Computed values

| crystal | space group | case | theory | remark | result |
|---|---|---|---|---|---|
| [Sr(C₄H₄O₆)(H₂O)₆] species in an aqueous medium | - | dodecahedral, singlet, ligand bound by 2 carboxyl O, protonated at alcohol O ×2; ligand, in any protonation state: L-tartrate | B3LYP-D4/C-PCM with no outer waters | - | max. harmonic vib. freq. 3853 1/cm |
| MFM capacitor of tetragonal (P4mm) PbZr₀.₅Ti₀.₅O₃ (001) with its Ni-terminated NiAl(001) top and bottom electrodes shorted | - | 17 cation planes thick, ending in (Zr,Ti)O2, ordered alloy, CsCl-type NiAl strained to fit the film, abrupt single-domain model, planes counted from the interface that the polarization points away from | r2SCAN+rVV10 | not checked against measurements | layer-resolved out-of-plane cation–anion polar shift (cation layer 7) 0.30 angstrom; layer-resolved out-of-plane cation–anion polar shift (cation layer 8) 0.40 angstrom; layer-resolved out-of-plane cation–anion polar shift (cation layer 9) 0.30 angstrom; layer-resolved out-of-plane cation–anion polar shift (cation layer 10) 0.40 angstrom; layer-resolved out-of-plane cation–anion polar shift (cation layer 11) 0.31 angstrom; layer-resolved out-of-plane cation–anion polar shift (cation layer 12) 0.41 angstrom |
| interstitial H near the interfaces of the ZrO₂/SiO₂ stack on Si(001) | - | interface 2 (first one between SiO₂ and ZrO₂), 0.7 Å into a-SiO₂, bonded to 1 O (charge +1) or 1 Zr (charge -1) | hybrid DFT (HSE06) | one site in one model; its depth differs with its charge; this method missed its lab check | Et − Ev (+1/-1), Si 0.63 eV; trap depth below the Si conduction band, +1/-1 transition 0.49 eV; Fermi level above the amorphous SiO₂ VBM at which charge states +1 and -1 have equal formation energy 4.15 eV; depth of the (+1/-1) defect level below the conduction band edge of amorphous SiO₂ 3.32 eV; Fermi level above the amorphous ZrO₂ VBM at which charge states +1 and -1 have equal formation energy 3.72 eV; depth of the (+1/-1) defect level below the conduction band edge of amorphous ZrO₂ 1.34 eV |
| amorphous In-Ga-Zn-O (In:Ga:Zn = 3:1:1) | - | In atom (bonded to 6 O at 2.03 to 2.45 Å), quenched structure 8, no defects | r2SCAN with semicore states | such values missed their lab check, which had only other elements; a learned potential made the glass | ¹¹⁵In NQCC (C_Q) 200 MHz |
| reaction Ru(dmpd)2* → Ru(dmpd)* + dmpd* on Ru(10-15) precovered with 5.9 CO per nm² | - | 1.69 nm² cell, dmpd: 2,4-dimethylpentadienyl | harmonic transition-state theory on optB88-vdW//rev-vdW-DF2 | the same calculation in rev-vdW-DF2 missed its lab check on clean surfaces' barriers; a lower path may have been missed; any barrier to entering the layer is left out; DFT didn't follow the whole path; may be too fast, as any rise to the separated fragments isn't counted | log10 of the reactive uptake coefficient at 300 °C, excluding site blocking by the layer 0.0 |
| wurtzite GaN | P63mc | Mg on Ga's site next to Zn on Ga's site, charge 0, spin 1, about Cs symmetry, nucleus: Zn with 4 N at 1.97 to 2.08 Å, part of the defect, 2.08 Å from the atom with the most spin | hybrid DFT (HSE06) | probably depends on the cell's size; the isotropic part lacks core polarization | isotropic hyperfine coupling constant of ⁶⁷Zn -33.5 MHz; Zn-67 anisotropic HFCC A_dip (A∥ = A_iso + 2A_dip) 2.63 MHz |
| the reaction SiHCl3* → SiHCl2* + Cl* on Ni/Si-terminated NiSi(111) precovered with 1.9 Me-amd per nm² | - | 1.54 nm² cell, Me-amd: N,N'-dimethylacetamidinate | harmonic transition-state theory on RPBE//rev-vdW-DF2 | the layer rearranges into a higher form than its reference, and a lower one may exist; the search may have missed a lower arrangement of the layer; the path may rise further; only an estimate, as no saddle converged; the reactant is unbound in this method, so this means little | log10 k_fwd (s⁻¹) at 200 °C 2.0; log10 k_fwd (s⁻¹) at 300 °C 3.7; log10 k_fwd (s⁻¹) at 400 °C 4.9 |
| c-In₂O₃ | - | Cd substitutional on In (CdIn), In site with 6 O ligands, mean bond length 2.19 Å, net spin moment 1 μB when the charge is 0 and 0 μB when it is -1 | DD-r2SCAN | the host also self-traps holes; such values missed their lab check | FWHM at 0 K of the luminescence from hole capture by a centre of charge -1 0.39 eV |